First-principles data

Crystal, System, Functional, Remark, Nuclear quadrupole coupling constant C_Q of ¹⁷O [MHz]
a-InGaZnO4 model prepared by cooling at 270 K/ps, "O atom (bonded to 1 In, 1 Ga and 1 Zn; to 1 In, 1 Ga and 2 Zn without the defect; 3.78 Å from the defect) at interstitial H (charge -1; as a hydroxyl; nearest metals Ga at 2.5 Å, Ga at 2.6 Å, Zn at 2.6 Å, Ga at 2.8 Å and Zn at 2.9 Å)", LAK on r2SCAN geometries, "such values missed their lab check; a learned potential made the glass; it may ionize in a larger cell; metals trap two of the electrons, and in HSE06 such forms are almost never as stable as charge +1", 3.36